tetragonal (P42/nmc) ZrO2 with Al on 12.5% of the cation sites and compensating vacancies on 3.12% of the O sites, with the dopants filling adjacent cation planes in turn, normal to the polar phase's c axis (stress-free, Zr28Al4O62 cell) was studied in r2SCAN+rVV10 (remark: the cell is held, and may deform if free), where its effective polar phonon frequency equals 184 cm-1. Within r2SCAN ΔSCF on r2SCAN+rVV10 geometries, a surface As atom (bonded to H, 2 Ga and In; 0.6 Å below the adsorbate-free surface's top heavy atom) beside reacted HCl (split into Cl (on In) and H (on As)) on clean In₀.₅Ga₀.₅As(110) (adsorbate coverage of 0.69 per nm²) (remark: its lab check passed, but had no case like this; the alloy is an ordered stand-in; other products may be lower) is found to have a core-level As 3d5/2 binding-energy shift (relative to the substrate's own line) of 0.75 eV, an initial-state part of the As 3d5/2 shift (relative to the substrate's own line) of 0.42 eV and a final-state (screening) part of the As 3d5/2 shift (relative to the substrate's own line) of 0.33 eV. An ordered monolayer of the alcohol C8H18O (R-OH → RO* + H*, R = octyl, H* on a surface anion) on bare β-Ga2O3(010) (1.46 molecules per nm², 1 per cell) was studied in rev-vdW-DF2 (remark: not checked against measurements; the uncoated surface has a lower, rebuilt form; includes a rearrangement of the surface), where its reaction energy per molecule (from the uncoated surface and the gas, negative if favourable) equals -3.10 eV and its reaction energy per area (from the uncoated surface and the gas, negative if favourable) equals -4.5 eV/nm². a free pair of neutral hafnium and thallium atoms (b = 0 trajectory on the lowest electronic state found, as a function of relative translational energy) was studied in scalar-relativistic LDA (remark: not checked against measurements; lacks spin-orbit coupling, which matters here), where its distance of closest approach (at 1 eV) equals 2.111 Å, its distance of closest approach (at 3 eV) equals 2.004 Å, its distance of closest approach (at 10 eV) equals 1.801 Å, its distance of closest approach (at 30 eV) equals 1.558 Å and its distance of closest approach (at 100 eV) equals 1.265 Å. Within PBE0-D3(BJ) on r2SCAN+rVV10 geometries, the reaction Se-Se + H2 → Se-H + H-Se of one molecule with one Se-Se bond in non-crystalline As₂Se₃ (at one typical 2.36 Å bond, attacked Se bonded to 1 Se and 1 As, leaving Se bonded to 1 Se and 1 As at 108° to the bond) (remark: a learned potential made the glass) is found to have a theoretical gap of the cell at Γ (before the molecule comes) of 2.72 eV, a theoretical gap of the cell at Γ (with the molecule beside it, before it reacts) of 2.69 eV, a theoretical gap of the cell at Γ (at the transition state) of 2.42 eV and a theoretical gap of the cell at Γ (in the product) of 2.64 eV. Within HSE06, an In atom (bonded to 5 O at 2.00 to 2.36 Å; 2.2 Å from the defect's centre; 0.2 Å into the amorphous Al2O3 from the interface) at an O vacancy (charge +2; 1.1 Å into the amorphous In3GaZn2O8 from the interface) in a stack of amorphous Al₂O₃ on an amorphous In₃GaZn₂O₈ substrate (remark: one small model of the interface; includes a wider rearrangement of the stack) is found to have an intrinsic-atomic-orbital (IAO) charge of In (ground state) of 1.25 e. Within binary-encounter-Bethe (BEB) theory on G0W0 levels//ωB97X-D3(BJ), gaseous SiBr4 (name: silicon tetrabromide) (remark: not checked against measurements) is found to have a total electron-impact ionization cross section at 12 eV of 0.573 Å², a total electron-impact ionization cross section at 15 eV of 3.75 Å², a total electron-impact ionization cross section at 20 eV of 8.88 Å², a total electron-impact ionization cross section at 30 eV of 15.0 Å², a total electron-impact ionization cross section at 50 eV of 19.1 Å² and a total electron-impact ionization cross section at 70 eV of 19.3 Å². La-site Cu in hexagonal lanthanum(III) oxide (-1 charge state, S = 1/2, symmetry close to Cs) was studied in r2SCAN on HSE06 geometries, where its net spin on all the Cu atoms equals 0.59 electrons, its net spin on all the La atoms equals 0.01 electrons and its net spin on all the O atoms equals 0.40 electrons. [TaO(C₃H₂O₄)(OH)₂(H₂O)]⁻ + C₃H₄O₄ = [Ta(C₃H₂O₄)(C₃H₃O₄)(OH)₃]⁻ + H₂O (aqueous) (ligand, in any protonation state: malonate) was studied in LC-ωPBE-D3(BJ)/SMD//B3LYP-D4 with no outer waters (remark: not checked against measurements, and ωB97M-V/SMD's mean absolute error on binding constants is 9.3 log units), where its log10 of the equilibrium constant at 25 °C equals 4.7. Within rev-vdW-DF2, solid Zn(hfac)2 (molecular crystal, space group C2/c, 4 formula units per primitive cell, an ordered model of a disordered crystal) (remark: this method missed its lab check on differences between like compounds; melting and decomposition are ignored; this method overstates metal-organics' vapor pressures, on average over tenfold; this functional's sublimation energies depend on the pseudopotentials) is found to have a log10 of the vapor pressure in Pa (25 °C) of -0.2 and a log10 of the vapor pressure in Pa (75 °C) of 2.4. HfO₂, polar orthorhombic Pca21 structure, O sublattice 3.12% vacant with no charge compensation (biaxially strained (0%) (111) film, Hf₃₂O₆₂ cell, single-domain polarization reversal passing through the tetragonal phase) was studied in PBEsol (remark: not checked against measurements), where its switching barrier equals 78.2 meV per formula unit, its energy of the reversed state relative to the start, with the dopants left in place equals 0.0 meV per formula unit and its spontaneous polarization (half the charge switched along c) equals 55.8 μC/cm². Within HSE06 on r2SCAN geometries, an In atom (bonded to 5 O; 3.45 Å from the defect) at an O vacancy holding two H (charge 0; as two H on metals; the missing O was bonded to 3 In; nearest metals In at 1.8 Å, In at 2.2 Å, In at 2.3 Å, In at 3.1 Å and In at 3.3 Å) in indium zinc oxide (amorphous, 5 In per 1 Zn) (remark: such values missed their lab check, which had only other elements; a learned potential made the glass; includes a lasting rearrangement of the glass) is found to have a quadrupole coupling C_Q of ¹¹⁵In of -135 MHz.